| Formula | Case | Functional | Remark | Result |
|---|---|---|---|---|
| O-vacancy defect in a-In-Ga-Zn-O of metal composition In:Ga:Zn = 2:1:3 (atomic) | E_F at CBM, ½O2 as reference state, 162-atom structure no. 6 | DD-PBE0 | a learned potential made the glass; not checked against measurements | lowest defect formation energy over all sites, charge state +2 2.35 eV; lowest defect formation energy over all sites, charge state 0 2.55 eV |
| interstitial H in a-InGaZnO4 at a reduced density of 4.75 g/cm³ | E_F at CBM, ½H2 as reference state, 168-atom structure no. 8 | r²SCAN | a learned potential made the glass; not checked against measurements; includes a lasting rearrangement of the glass | minimum E_form over sites (q = -1, hydroxyl next to 2 trapped electrons) -0.05 eV |
| amorphous indium gallium zinc oxide (In:Ga:Zn = 5:1:6 in atomic ratio) with interstitial hydrogen | E_F at CBM, ½H2 as reference state, 162-atom structure no. 2 | HSE06 (relaxed in HSE06) | a learned potential made the glass; not checked against measurements | lowest defect formation energy over all sites, charge state +1 -1.09 eV; minimum E_form over sites (q = -1, non-hydride structures omitted at q = -1) 0.53 eV |
| O-vacancy defect in a-In-Ga-Zn-O of metal composition In:Ga:Zn = 2:1:1 (atomic) | E_F at CBM, ½O2 as reference state, 171-atom structure no. 5 | DD-PBE0 | a learned potential made the glass; not checked against measurements | lowest defect formation energy over all sites, charge state 0 1.81 eV |
| H interstitial in amorphous In-Ga-O (In:Ga = 2:1) | E_F at CBM, ½H2 as reference state, 180-atom structure no. 2 | HISS | a learned potential made the glass; not checked against measurements | lowest defect formation energy over all sites, charge state +1 -0.69 eV; minimum E_form over sites (q = -1, non-hydride structures omitted at q = -1) 0.64 eV |
| interstitial H in amorphous In-Ga-Zn oxide (In:Ga:Zn = 1:3:2) | 168-atom sample no. 3, Fermi level at the conduction band minimum, against ½H2 | HISS | a learned potential made the glass; not checked against measurements | lowest defect formation energy over all sites, charge state +1 -0.63 eV; minimum E_form over sites (q = -1, non-hydride structures omitted at q = -1) 0.28 eV; minimum E_form over sites (q = -1, hydroxyl next to 2 trapped electrons) -0.11 eV |
| O-vacancy defect in a-In-Ga-Zn-O of metal composition In:Ga:Zn = 3:1:1 (atomic) | E_F at CBM, ½O2 as reference state, 168-atom structure no. 2 | HSE | a learned potential made the glass; not checked against measurements | lowest defect formation energy over all sites, charge state +2 0.89 eV; lowest defect formation energy over all sites, charge state 0 2.59 eV |
| O-vacancy defect in a-In-Ga-Zn-O of metal composition In:Ga:Zn = 3:1:2 (atomic) | E_F at CBM, ½O2 as reference state, 168-atom structure no. 1 | r²SCAN | a learned potential made the glass; not checked against measurements; the neutral vacancy may ionise in a larger cell | lowest defect formation energy over all sites, charge state 0 2.69 eV |
| interstitial H in amorphous In-Zn oxide (In:Zn = 1:1) | 162-atom sample no. 5, Fermi level at the conduction band minimum, against ½H2 | HSE06 (relaxed in HSE06) | a learned potential made the glass; not checked against measurements | lowest defect formation energy over all sites, charge state +1 -1.46 eV; minimum E_form over sites (q = -1, non-hydride structures omitted at q = -1) 0.63 eV; minimum E_form over sites (q = -1, hydroxyl next to 2 trapped electrons) 0.32 eV |
| amorphous indium gallium zinc oxide (In:Ga:Zn = 4:1:1 in atomic ratio) with interstitial hydrogen | E_F at CBM, ½H2 as reference state, 174-atom structure no. 1 | HSE06 (relaxed in HSE06) | a learned potential made the glass; not checked against measurements | lowest defect formation energy over all sites, charge state +1 -1.61 eV; minimum E_form over sites (q = -1, non-hydride structures omitted at q = -1) 1.03 eV |
| amorphous indium gallium zinc oxide (In:Ga:Zn = 1:4:1 in atomic ratio) with interstitial hydrogen | E_F at CBM, ½H2 as reference state, 174-atom structure no. 4 | DD-PBE0 | a learned potential made the glass; not checked against measurements | lowest defect formation energy over all sites, charge state +1 -0.51 eV; minimum E_form over sites (q = -1, non-hydride structures omitted at q = -1) 0.22 eV; minimum E_form over sites (q = -1, hydroxyl next to 2 trapped electrons) -0.75 eV |
| oxygen vacancy in amorphous indium–zinc oxide (In:Zn atomic ratio 2:1) | E_F at CBM, ½O2 as reference state, 168-atom structure no. 2 | HISS | a learned potential made the glass; not checked against measurements | lowest defect formation energy over all sites, charge state +2 1.81 eV; lowest defect formation energy over all sites, charge state 0 2.97 eV |